| formula | symmetry | system | theory | remark | result |
|---|---|---|---|---|---|
| ScGa2In3N6 | C2/m | +3% uniaxial strain along [001], other dimensions held | PBEsol | doubtful | hole mass (harmonic mean over directions) 0.609 m_e |
| SnS | No. 62 | (100) plane strained biaxially by +1.5% | PBEsol | - | longest distance from S to its first shell of neighbours 2.680 Å; strain normal to the (100) plane -0.963 % |